Calculated properties

Task: estimate the r²SCAN+U result for VOF in Pmn21.
Answer: shear modulus 72 GPa and modulus of elasticity in tension 190 GPa

Q: What does r2SCAN give for tetragonal MgFeGe in No. 129?
A: The shear modulus is 46 GPa and the modulus of elasticity in tension is 118 GPa.

Task: estimate the r2SCAN result for ThTc2O6 in Pnma.
Answer: shear modulus 79 GPa and modulus of elasticity in tension 210 GPa

Q: What does r2SCAN give for trigonal NbV3Cr4Al4 in No. 164?
A: The shear modulus is 86 GPa and the modulus of elasticity in tension is 209 GPa.

Q: What does PBEsol give for orthorhombic Lu2FeCoC2 in No. 47?
A: The shear modulus is 71 GPa and the modulus of elasticity in tension is 185 GPa.

Task: estimate the r2SCAN result for hexagonal Ti4Cr2C5As in No. 194.
Answer: shear modulus 128 GPa and modulus of elasticity in tension 320 GPa

Task: estimate the r²SCAN+U result for KLaFe12O20 in F23.
Answer: shear modulus 28 GPa and modulus of elasticity in tension 74 GPa

Q: What does r²SCAN+rVV10 give for Li2Mn2Te3 in P-3m1?
A: The shear modulus is 12 GPa and the modulus of elasticity in tension is 30 GPa.

Q: What does r²SCAN+U give for Cr2TiO6 in P42/mnm?
A: The shear modulus is 109 GPa and the modulus of elasticity in tension is 283 GPa.

Task: estimate the r2SCAN result for tetragonal MnPd2 in No. 123.
Answer: shear modulus 66 GPa and modulus of elasticity in tension 174 GPa

Task: estimate the r²SCAN+U result for monoclinic V2B2O5 in No. 14.
Answer: shear modulus 49 GPa and modulus of elasticity in tension 131 GPa

Task: estimate the r2SCAN result for trigonal Hf2O3(CO3) in No. 150.
Answer: shear modulus 52 GPa and modulus of elasticity in tension 133 GPa